| formula | space group | case | functional | remark | result |
|---|---|---|---|---|---|
| vacancy V_S in free-standing ML 2H-MoS2 (2% tensile biaxial strain) | - | - | HSE06 | such values missed their lab check | charge-state transition level (1+/0) referenced to the VBM -0.17 eV; charge-state transition level (1+/0) under the CBM 1.92 eV; ε(+1/0) − E_vac -6.45 eV; charge-state transition level (0/1-) referenced to the VBM 1.42 eV; charge-state transition level (0/1-) under the CBM 0.33 eV; ε(0/-1) − E_vac -4.86 eV |
| a shorted capacitor of wurtzite GaN (0001) between C-ended TiC(111) electrodes | - | 8 cation planes thick, rock-salt TiC strained to fit the film, single domain, planes counted from the interface that the polarization points away from | r²SCAN+rVV10 | not checked against measurements; an interface reacted | LDOS at E_F (cation plane 7) 0.021 per eV per cation; LDOS at E_F (cation plane 8) 0.12 per eV per cation |
| amorphous oxide with a metal composition of In:Ga:Zn = 10:1:1 | - | O atom (bonded to 3 In and 1 Ga at 2.00 to 2.30 Å), pristine structure from quench run 3 | r2SCAN | such values missed their lab check; a learned potential made the glass; the sign means little, as η is near 1 | nuclear quadrupole coupling constant C_Q of ¹⁷O 0.89 MHz; quadrupole asymmetry parameter η 0.97 |
| beta-Ga2O3 | C2/m | Cr on Ga's site, charge +1, spin 1, on the Ga site with 6 O at a mean 2.00 Å, about Cs symmetry, nucleus: Ga with 4 O at 1.83 to 1.89 Å, 3.44 Å from the atom with the most spin, mean of 2 alike | r²SCAN on HSE06 geometries | - | nuclear quadrupole coupling constant (NQCC) of gallium-69 18.5 MHz; integrated spin magnetization in the atom's Voronoi volume 0.001 electrons |
| clean Mo(110) | - | H2 adsorbed on a full inhibitor layer of methanethiol (bound by MeSH → CH3S* + ½ H2; 7.8 per nm²), surface cell area 1.54 nm², p = 10 Pa | transition-state theory on rev-vdW-DF2//r²SCAN+rVV10 | r2SCAN+rVV10 missed its lab check on layers' densities and losses | log10 of the equilibrium fractional coverage by the intact molecule at 250 °C, ignoring reactions -6.7 |
| β-Si3N4 (0001) facet functionalized with NH2 at 6.0/nm² and NH at 6.0/nm² | - | surface N atom (bonded to 2 H and Si, and to Hf of the adsorbate; donating an H bond to N; level with the adsorbate-free surface's top heavy atom; one of 3 alike) beside the adsorbed product of the step N-H* + HfI4 → N-HfI3* + HI, 0.67 nm⁻² coverage | r²SCAN on r²SCAN+rVV10 geometries | the product may have lower forms | ground-state partial charge on N from Bader analysis -1.67 e; Bader charge of N with the core hole (hole charge included) -1.49 e; initial-state N 1s CLS range over like atoms (max − min) 0.21 eV |
| one W atom on a perfect InSe monolayer without a substrate | - | in the ground-state configuration | r²SCAN+rVV10 | - | vertical distance from the sheet midplane 0.00 Å; net Bader charge of W 0.02 e; Hirshfeld magnetic moment of W 1.44 Bohr magnetons; total magnetization 2 Bohr magnetons; d_min(W–In) 2.75 Å |
| gaseous NiHCl⁺ | - | doublet, rearranged, cation of: chlorohydridonickel | ωB97X-D3(BJ) | - | harmonic vibrational frequency of mode 1 of 3 (ascending order) 219 cm-1; harmonic vibrational frequency of mode 2 of 3 (ascending order) 552 cm-1; harmonic vibrational frequency of mode 3 of 3 (ascending order) 2921 cm-1 |
| clean (100) facet of the cubic polymorph of TaN (distorted structure) | - | reacted SiH2I2 (split into H2ISi (on Ta) and I (on Ta)), 0.65 nm⁻² coverage | r²SCAN on r²SCAN+rVV10 geometries | the thin slab distorts; the surface is metastable, as it has a lower form; other products may be lower | work function Φ of the adsorbate/substrate system 4.01 eV |
| zinc-doped wurtzite BeO (4.17% of cation sites) | - | fully relaxed, single Be46Zn2O48 SQS | r²SCAN+rVV10 | - | mass density ρ 3.244 g/cm³; effective polar phonon frequency perpendicular to the c axis 714 cm-1; effective polar optical phonon frequency parallel to the c axis 677 cm-1 |
| Ga-Zn-O in the amorphous phase (Ga:Zn at. ratio 5:1) | - | Ga atom (bonded to 4 O; 3.23 Å from the defect) at an O vacancy (charge 0; the missing O was bonded to 2 Ga and 2 Zn; nearest metals Zn at 1.6 Å, Ga at 1.6 Å, Zn at 2.2 Å, Ga at 2.3 Å and Ga at 3.2 Å) | LAK on r²SCAN geometries | such values missed their lab check; a learned potential made the glass | ⁷¹Ga quadrupole coupling C_Q (eQV_zz/h) 11.1 MHz |
| polar orthorhombic (Pca21) Hf0.5Zr0.5O2 with Y on 6.25% of the cation sites and compensating vacancies on 1.56% of the O sites | - | (111) film at +2% biaxial strain, one quasi-random Hf15Zr15Y2O63 cell, single domain, axis 1 the long one and 3 along the polarization as counted from fluorite | LDA | not checked against measurements | piezoelectric stress constant e33 -1.25 C/m2; piezoelectric stress constant e31 -1.31 C/m2; piezoelectric stress constant e32 -1.57 C/m2; piezoelectric stress constant e15 -0.15 C/m2; piezoelectric stress constant e24 0.81 C/m2 |